DFT results

Al1 H1 Na1 P1 (P6$_{3}$mc, No. 186); r2SCAN; elastic shear modulus: 31 GPa; E: 75 GPa
Ni1 Sr2 Zn1 (R3m, No. 160); r²SCAN+rVV10; elastic shear modulus: 11 GPa; E: 28 GPa
Fe4 O9 Ti2 (Cc, No. 9); r2SCAN; elastic shear modulus: 70 GPa; E: 187 GPa
La1 Mn2 Si2 (I4/mmm, No. 139); PBEsol; elastic shear modulus: 64 GPa; E: 164 GPa
tetragonal pentatantalum trisilicide; PBEsol; elastic shear modulus: 142 GPa; E: 354 GPa
Mn$_{3}$(AsO$_{4}$)$_{2}$ (manganese(II) arsenate) (P2$_{1}$/c, No. 14); r²SCAN+U; elastic shear modulus: 32 GPa; E: 84 GPa
F6 Mg2 Mn1 (P4$_{2}$/mnm, No. 136); r²SCAN+U; elastic shear modulus: 44 GPa; E: 115 GPa
BaSrSiO4 (P21/m); r2SCAN; elastic shear modulus: 23 GPa; E: 61 GPa
Ag1 Pd2 Se3 (P-3m1, No. 164); r²SCAN+rVV10; elastic shear modulus: 21 GPa; E: 58 GPa
CdTe (cadmium telluride), no spin; r²SCAN+rVV10; elastic shear modulus: 13.6 GPa; E: 36.9 GPa; vs experimental value: CdTe (F-43m): shear modulus = 14.2 GPa; CdTe (zincblende, F-43m): Young's modulus = 37 GPa
Sb1 Se2 (C2/m, No. 12); r²SCAN+rVV10; elastic shear modulus: 14 GPa; E: 35 GPa
Dy$_{2}$NiMnO$_{6}$ double perovskite; r²SCAN+U; elastic shear modulus: 94 GPa; E: 243 GPa